ZnBi in Pbca, (001) surface, 4.2 Å film; PBE; valence band maximum below the vacuum level 4.10 eV
orthorhombic HfSiO₄ (hafnium silicate) in Cmmm, No. 65, (010) face, 6.5 Å thick film; PBE; valence band maximum below the vacuum level 7.58 eV
(112̄0)-oriented trigonal Al₂PAs surface in P3m1, No. 156, 11.9 Å thick film; PBE; valence band maximum below the vacuum level 5.48 eV
AlB₃N₄, sheet; revPBE; valence band maximum below the vacuum level 5.63 eV
monoclinic BiSbTe₃ in C2/m, No. 12, sheet, 1 layer thick; PBEsol+D3(BJ); valence band maximum below the vacuum level 5.16 eV
rhombohedral SnSb₂Te₄ in R3̄m, No. 166, sheet, 1 layer thick; r²SCAN+rVV10; valence band maximum below the vacuum level 5.13 eV
monoclinic Pt₂HfSe₆ in C2/m, No. 12, sheet, 1 layer thick; LDA; valence band maximum below the vacuum level 5.39 eV
(112̄0)-oriented trigonal ZnHgMgTe₃ surface in P3m1, No. 156, 9.0 Å thick film; PBE+D3(BJ); valence band maximum below the vacuum level 5.31 eV